Calculated properties

Compound & Space group & System & Method & Remark & Result \\
\hline
quartz (SiO$_{2}$) & P3$_{2}$21 & Ag interstitial, charge +2, spin 1/2, about C2 symmetry, nucleus: O with 2 Si at 1.69 Å and 1 Ag at 2.06 Å, 2.06 Å from the atom with the most spin, mean of 2 alike & HSE & - & principal ¹⁷O hyperfine value (smallest in size) -18.6 MHz; principal ¹⁷O hyperfine value (middle in size) -18.8 MHz; principal ¹⁷O hyperfine value (largest in size) -87.8 MHz; core-polarization part of the isotropic ¹⁷O hyperfine coupling 18.5 MHz \\
acid hydrolysis of the Si-O bond in the silicon oxynitride cluster model Si(NH$_{2}$)$_{3}$-OSiH$_{3}$ by aqueous H$_{3}$O⁺ & - & 3 further explicit waters, etchant at 1 mol/L, associative path & ωB97M-V/SMD//B3LYP-D4 & this method missed its lab check & electronic energy of the third intermediate relative to the separated reactants (adduct) -201.2 kJ/mol; electronic energy of the fourth transition state relative to the separated reactants (2 H transfers) -90.8 kJ/mol; electronic energy of the fourth intermediate relative to the separated reactants (adduct) -106.9 kJ/mol; electronic energy of the fifth transition state relative to the separated reactants (Si-O breaks) -97.6 kJ/mol; electronic energy of the product complex relative to the separated reactants -162.4 kJ/mol \\
Ba-doped polar orthorhombic HfO$_{2}$ (Pca2₁) with Ba on 3.12% of cation sites and charge-compensating vacancies on 1.56% of O sites & - & (001) film at -1% biaxial strain, one quasi-random Hf31BaO63 cell, lowest unconstrained path found for polarization reversal in 32 formula units & DFT-LDA & not checked against measurements; the path passes a structure below both polar states & switching barrier 33.8 meV per formula unit \\
bare W(110) surface & - & O atom (bonded to 3 W of the surface) of reacted N2O (split into N2 (on W) and O (on W)), coverage 0.88 per nm² & r2SCAN+rVV10 & other products may be lower & shortest bond length O-W (to the surface) 2.01 Å; longest bond length O-W (to the surface) 2.07 Å; height above the adsorbate-free surface's top heavy atom 1.2 Å \\
gas-phase reaction MoO2Br2 + Si(OCH3)(OSiH3)3 → MoO2(CH3O)Br + SiBr(OSiH3)3 & - & second reactant: a molecular model of a methoxy group; surface modeled: silica & ωB97M-V//ωB97X-D3(BJ) & - & Eckart tunneling factor at the highest transition state (100 °C) 1; Eckart tunneling factor at the highest transition state (200 °C) 1; Eckart tunneling factor at the highest transition state (300 °C) 1; Eckart tunneling factor at the highest transition state (400 °C) 1 \\
tantalum bromide TaBr$_{5}$ & Pnma & - & RPBE//rev-vdW-DF2 & not checked against measurements & harmonic enthalpy of formation at 298 K (from solid Ta and Br2 gas at 1 bar) -0.899 eV/atom \\
isolated HfO$_{2}$(011) slab of 5 cation layers cleaved from the bulk polar orthorhombic Pmn21 phase & - & indexed on a 3.4 × 5.1 × 3.8 Å cell, at +1.5% biaxial strain, bare & r2SCAN+rVV10 & this method missed its lab check & change from the bulk in the spacing between cation layers 1 and 2 (counted from the polarization's positive face) -3.9 %; change from the bulk in the spacing between cation layers 2 and 3 (counted from the polarization's positive face) -2.9 %; change from the bulk in the spacing between cation layers 3 and 4 (counted from the polarization's positive face) -2.9 %; change from the bulk in the spacing between cation layers 4 and 5 (counted from the polarization's positive face) -3.9 % \\
gas-phase reaction SiF3(OtBu) → SiF3(OH) + Me2C=CH2 & - & - & PBE0-D3(BJ) & - & magnitude of the transition state's imaginary frequency 984 cm-1; C-H distance in the transition state (breaking bond) 1.206 Å; O-C distance in the transition state (breaking bond) 2.307 Å; O-H distance in the transition state (forming bond) 1.524 Å \\
bare a-Al$_{2}$O$_{3}$ & - & reaction aniline → NHPh* + H* (by N-H scission), 1.11 nm² cell, gas at 10 Pa & transition-state theory on HSE06-D3(BJ)//r2SCAN+rVV10 & r2SCAN+rVV10 missed its lab check on sticking probabilities; one patch of a glass that a learned potential made & Arrhenius activation energy of the reaction from the adsorbed state (250 °C) 0.82 eV; log10 of the rate constant of the reaction from the adsorbed state in s⁻¹ (250 °C) 5.3; log10 of the reverse rate constant in s⁻¹ (250 °C) 4.4; log10 of the forward rate per site in s⁻¹, ignoring the reverse reaction (250 °C) 4.3 \\
Ga$_{2}$O$_{3}$ (amorphous) & - & O atom (bonded to 3 Ga at 1.81 to 1.89 Å), defect-free, quenched sample 1 & HSE06 on r2SCAN geometries & such values missed their lab check; a learned potential made the glass & quadrupole coupling C_Q of ¹⁷O 5.07 MHz \\
the aqueous cleavage of the Si-N bond of Si(OH)3-NH2 (a cluster model of silicon nitride) by F⁻ & - & 2 further explicit waters, etchant at 1 mol/L, associative path & ωB97M-V/C-PCM//B3LYP-D4 & this method missed its lab check; in ωB97M-V/SMD it lies below a neighboring minimum, so is no barrier from that side & Gibbs energy of the third transition state relative to the separated reactants (H transfer, 25 °C) 24.1 kJ/mol \\
amorphous In-Ga-Zn oxide (In:Ga:Zn = 1:3:6) & - & O atom (bonded to 1 Ga and 3 Zn; 3.54 Å from the defect) at an O vacancy holding one H (charge -1; as H on metal; the missing O was bonded to 1 In and 2 Zn; nearest metals Zn at 1.8 Å, In at 2.1 Å, Zn at 2.8 Å, Zn at 2.8 Å and Zn at 3.0 Å) & r²SCAN & such values missed their lab check; a learned potential made the glass; it may ionize in a larger cell; metals trap two of the electrons, and in HSE06 such forms are almost never as stable as charge +1 & quadrupole coupling C_Q of ¹⁷O 2.47 MHz; field-gradient asymmetry η 0.79 \\
beta-Si$_{3}$N$_{4}$ & P6$_{3}$/m & Mn on the Si site, charge 0, spin 3/2, about Cs symmetry, nucleus: Si with 4 N at 1.72 to 1.74 Å, 3.07 Å from the atom with the most spin & DD-PBE0 on HSE06 geometries & the isotropic part lacks core polarization & isotropic ²⁹Si hyperfine coupling a -2.52 MHz; axial ²⁹Si hyperfine coupling b (A∥ = a + 2b) -0.61 MHz \\
amorphous Ta$_{2}$O$_{5}$ with 4.7 OH per 100 Å² of surface & - & MoCl5 adsorbed on a full inhibitor layer of butylphosphonic acid (bound by BuPO3H2 + OH* → PC4H10O3* + H2O; 4.7 per nm²), 1.27 nm² cell, gas at 10 Pa & transition-state theory on optB88-vdW//r2SCAN+rVV10 & not checked against measurements; one patch of a glass that a learned potential made; the slab has a lower form; with estimated vibrations & log10 of the equilibrium fractional coverage by the intact molecule, ignoring reactions (400 °C) -7.5 \\
clean Si(100)-p(2×2) with buckled dimers & - & Cl atom (bonded to In) of intact adsorbed InCl3, coverage 0.85 per nm² & r2SCAN ΔSCF on r2SCAN+rVV10 geometries & its lab check passed, but had no case like this; partly dissociated, with a bond stretched by over 18%; at best metastable, as a reacted form is lower; a charge-transfer final state, so the main line may lie higher & core-level Cl 2p3/2 binding energy (from the vacuum level of the adsorbate-free surface, calibrated to one measured line) 202.90 eV \\
gaseous SF5 & - & name: sulfur pentafluoride & ωB97M-V without VV10//ωB97X-D3(BJ) & - & dipole moment 0.31 D \\
amorphous SiOCN (hydrogen content 11 at.%, cell composition Si$_{40}$O$_{40}$N$_{18}$C$_{10}$H$_{14}$) & - & reaction Si-N + HCl → Si-Cl + H-N of one molecule with one Si-N bond, at one 1.72 Å bond picked for a low transition state, with the attacked Si bonded to 1 O and 3 N, and the leaving N to 1 H and 2 Si at angles of 116° and 116° to the bond & r2SCAN on r2SCAN+rVV10 geometries & not checked against measurements; the glass is a bond-switching model & energy of the molecule beside the bond before it reacts (relative to the free gas and the empty glass) -0.29 eV \\
an O vacancy holding one H in amorphous InGaZnO4 of low density (5.24 g/cm³) & - & mean over 3 sites with 2 In + 2 Zn around the site & HSE & a learned potential made the glass; not checked against measurements & reaction energy per H of filling the vacancy from H2 gas (negative if favourable) (charge 0 when empty and +1 when filled, Fermi level at the conduction band minimum) -0.07 eV; reaction energy per H of filling the vacancy from H2 gas (negative if favourable) (charge +2 when empty and +1 when filled, Fermi level at the conduction band minimum) -0.74 eV \\
surface reaction CH$_{3}$N(C)CH$_{2}$CH$_{2}$N(CH)CH$_{3}$_ads → CH$_{3}$N(C)CH$_{2}$CH$_{2}$N(C)CH$_{3}$_ads + H_ads on CoAl(110), Al/Co termination & - & - & optB88-vdW//rev-vdW-DF2 & the same calculation in rev-vdW-DF2 missed its lab check; no saddle was found on the path & energy of the proposed path's top above the adsorbed reactant 0.09 eV \\
zirconium boride ZrB$_{2}$ & P6/mmm & vacancy-mediated Co diffusion, on Zr's site, paired with a vacancy of Zr & optB86b-vdW on r2SCAN geometries & the same calculation in r2SCAN missed its lab check; may not be converged with the cell's size; an upper bound; a lower path may be missing & activation energy of diffusion at a fixed vacancy concentration 4.22 eV \\
amorphous In-Ga-Zn-O (In:Ga:Zn = 3:1:2) & - & In atom (neighbours O at 2.04, 2.05, 2.13, 2.26 and 2.26 Å; nearest metal Zn at 2.77 Å), defect-free, quenched sample 4 & HSE06 ΔSCF on r2SCAN geometries & not checked against measurements; a learned potential made the glass & core-level In 3d binding-energy shift (relative to its element's mean in the defect-free film) -0.28 eV \\
niobium- and nitrogen-doped HfO$_{2}$ in the nonpolar Pbcn o-phase (3.12% of cation sites and 1.56% of anion sites, respectively) & - & stress-free, one quasi-random Hf31NbO63N cell & r2SCAN+rVV10 & not checked against measurements & shortest edge of the pseudocubic cell 4.898 Å; middle edge of the pseudocubic cell 5.199 Å; longest edge of the pseudocubic cell 5.715 Å \\
single gallium solute atom on a substitutional site 0.7 Å below the (10$\bar{1}$0) surface of ruthenium & - & - & BEEF-vdW on rescaled rev-vdW-DF2 geometries & the same calculation in rev-vdW-DF2 missed its lab check on pure metals & substitution energy (Ga taken from gaseous GaH3 minus 3/2 H2, Ru returned to solid Ru) -2.57 eV; segregation energy (from the like site 4.6 Å deep, negative if this site is favored) -1.16 eV \\
interstitial O in amorphous In-Ga-Zn-O with an In:Ga:Zn atomic ratio of 3:1:1 & - & at a site where it rests at charge 0 as a peroxide ion, with O bonded to Zn at 1.96 Å, In at 2.22 Å, In at 2.26 Å, and O bonded to Ga at 2.03 Å, Zn at 2.05 Å, In at 2.59 Å & r²SCAN & a learned potential made the glass; not checked against measurements, and a related check on crystals missed; a single hole may be bound too weakly; one site in one model; a lower form of another sort isn't counted & transition level below conduction band (0/-1) 0.56 eV; transition level below conduction band (-1/-2) 0.81 eV; transition level above valence band (0/-1) 0.63 eV; transition level above valence band (-1/-2) 0.38 eV \\
aluminum substituting for a threefold-coordinated silicon atom bonded to three nitrogen atoms close to the interface of SiO$_{2}$ on Si$_{3}$N$_{4}$ & - & 2.0 Å into the amorphous Si3N4 from interface 1 & HISS & one site in one model; a metastable level in HSE06; includes a wider rearrangement of the stack; the same calculation in HSE06 missed its lab check & transition level above valence band of amorphous Si3N4 (+2/+1) 1.45 eV \\
solid Ta(C2H6Te)Cl5 (C2H6Te has SMILES C[Te]C) & - & molecular crystal, space group Cmc21, 2 formula units per primitive cell & r2SCAN-D4//rev-vdW-DF2 & the same calculation in rev-vdW-DF2 missed its lab check on differences between like compounds; melting and decomposition are ignored; this method overstates metal-organics' vapor pressures, on average over tenfold & log10 of the vapor pressure in Pa (25 °C) 0.7; log10 of the vapor pressure in Pa (75 °C) 2.9; log10 of the vapor pressure in Pa (125 °C) 4.5; log10 of the vapor pressure in Pa (175 °C) 5.7; sublimation temperature at a vapor pressure of 1 Torr 329 K \\
aqueous complexation equilibrium Ag(H$_{2}$O)$_{5}$⁺ + NH$_{3}$ = Ag(NH$_{3}$)(H$_{2}$O)$_{3}$⁺ + 2 H$_{2}$O & - & - & r2SCAN-D4/SMD//B3LYP-D4 with no outer waters & the same calculation in ωB97M-V/SMD missed its lab check; the method's mean absolute error on like measurements is 8.8 log units; a structure keeps a stray imaginary mode & log10 of the binding constant at 25 °C 7.4 \\
4H-SiC & P63mc & P on Si's site next to interstitial H, on the hexagonal site of Si, net spin 1 μB at charge +1 and 0 μB at charge 0, in a metastable form at charge 0 & DD-r2SCAN + one-dimensional multiphonon theory with HSE06 coupling & one charge is never the lowest (negative U); from an extrapolated curve; other routes probably dominate; such values missed their lab check badly, and real capture can be far faster & direct multiphonon capture cross-section at 300 K (electron capture at charge +1) 2.3e-21 cm² \\
gaseous TiI2 & - & - & PBE0-D3(BJ) & - & dipole moment 0.00 D; HOMO energy -6.70 eV; calculated HOMO-LUMO gap 3.77 eV; zero-point energy 3.2 kJ/mol; standard entropy at 298 K 331 J/(mol K); harmonic wavenumber of the strongest infrared band 340 cm-1 \\
the reaction cyclo[CH(CH2CH3)CH2CH2CH2CH2]* → cyclo[C(CH2CH3)CH2CH2CH2CH2]* + H* on Ru/Si-terminated CsCl-type RuSi(110) & - & - & RPBE//rev-vdW-DF2 & - & energy of the transition state relative to the gas-phase reactant 2.23 eV \\
Si–O bond-breaking reaction of the SiO$_{2}$ model cluster Si(OSiH$_{3}$)$_{2}$F-OSiH$_{3}$ with HO$_{2}$⁻ (O–O bond retained) in water & - & 3 further explicit waters, etchant at 1 mol/L, associative path & r2SCAN-D4/SMD//B3LYP-D4 & this method missed its lab check & Gibbs energy barrier at 25 °C (largest rise from the reactants or any minimum reached first, even off the path) 64.1 kJ/mol; log10 of the Eyring rate per bond in s⁻¹ (25 °C, 1 mol/L of etchant) 1.6 \\
gas-phase ion-pair formation e⁻ + SeMe2 → SeMe⁻ + CH3⁺ + e⁻ & - & - & CCSD(T)//ωB97X-D3(BJ) & not checked against measurements & thermochemical threshold energy at 0 K 10.70 eV \\